First-principles data

| Crystal | Space group | Case | Functional | Remark | Result |
|---|---|---|---|---|---|
| La2RuZn3 | R-3m | neutral La-on-Ru antisite, 24-atom cell | DFT (PBEsol) | - | average DOS within approximately ±0.4 eV of the Fermi level 0.722 states/eV per atom |
| trigonal Hf6NiSe2 | P31m | neutral interstitial H, 27-atom supercell, referenced to the pure elements | PET-OMat-S (machine-learned potential) | - | formation energy E_f -0.30 eV |
| Ge3O4 | P42/mbc | - | DFT (PBEsol) | - | V/N 13.0 Å^3/atom |
| tetragonal SrHfIr2Al | I-4m2 | Zr-on-Hf substitution, site fraction 1/5 | MS1 | - | average DOS within approximately ±0.4 eV of the Fermi level 0.507 states/eV per atom |
| tetragonal NaBa2O6I | I4/mmm | S-on-O substitution, site fraction 1/18 | WC | doubtful: it includes the strain energy of another functional's geometry | ΔE_sub 3.06 eV |
| rhombohedral GdTlTe2 | R-3m | - | r2SCAN meta-GGA | - | magnetization M 1.75 μB/atom |
| B3 AlAs | - | Ni-on-Al substitution, site fraction 1/16 | r2SCAN meta-GGA | - | total magnetic moment per cell 3 μB; largest atomic spin magnetic moment 1.336 μB |
| tetragonal SrRhNiGa2 | I-4m2 | (100) slab, t_film = 8.2 Å | DFT (PBEsol) | - | E_surf 1.28 J/m2 |